{"formula": "Ni₈PtFeMn₂", "sg": "Cm, No. 8", "case": "+0.8% equibiaxial strain in (100)", "xc": "PBEsol", "longest Pt–X distance (X = first-shell neighbor) [Å]": 2.582, "strain along the (100) plane normal [%]": -0.558}
{"formula": "Ni₃FeB₄", "sg": "Pmm2, No. 25", "xc": "PBEsol", "calculated E_gap [eV]": 0.0}
{"formula": "AuCu2Al", "sg": "F-43m", "xc": "PET-OMAD-S (machine-learned potential)", "minimum optical phonon frequency ω_min at the Γ point (imaginary modes negative) [cm-1]": 115.0}
{"formula": "Co4NiAl3", "sg": "P4mm", "case": "+1.12% shear strain between [001] and [100]", "xc": "PET-OMat-S (machine-learned potential)", "strain energy [meV atom⁻¹]": 0.557, "shear stress component [GPa]": 1.324}
{"formula": "NiSi₂P₃", "sg": "Imm2, No. 44", "case": "ε_[001] = +3%, uniaxial", "xc": "LAK", "density of electronic states g(E) within roughly 0.2 eV on either side of the Fermi level [states/eV per atom]": 0.190}
{"formula": "FeWSc", "sg": "Imma, No. 74", "xc": "PBEsol", "average volume per atom [Å³ per atom]": 16}
{"formula": "CoMnGe", "sg": "P6₃/mmc, No. 194", "xc": "LDA", "ΔEf [eV atom⁻¹]": -0.2}
{"formula": "FeCo4Ni8", "sg": "C2/m", "xc": "MEAM (force field)", "bulk modulus B [GPa]": 197}
{"formula": "AuS2Cl", "sg": "C2221", "case": "-0.5% uniaxial strain along [100]", "xc": "r2SCAN+D3(BJ)", "electron effective mass m* [mₑ]": 0.87}
{"formula": "Cu₁₃Pd₂", "sg": "P-1, No. 2", "case": "+3% equibiaxial strain in (001)", "xc": "PET-OMat-S (machine-learned potential)", "strain energy [meV atom⁻¹]": 9.650, "half-trace of the in-plane stress tensor (compression negative) [GPa]": 3.800}
{"formula": "PbCu₂BeS₄", "sg": "I-42m, No. 121", "xc": "SevenNet-0 (machine-learned potential)", "stiffness matrix element C44 [GPa]": 25.46, "Poisson's ratio (Voigt–Reuss–Hill average)": 0.387, "longitudinal sound speed in the polycrystalline material [km s⁻¹]": 4.469, "polycrystalline shear wave velocity [km s⁻¹]": 1.922, "elastic-constant Debye temperature TD [K]": 240.6}
{"formula": "In₃ScSe₄Te₂", "sg": "Cm, No. 8", "xc": "LDA", "remark": "doubtful: it includes the strain energy of another functional's geometry", "ΔEf [eV atom⁻¹]": -0.7}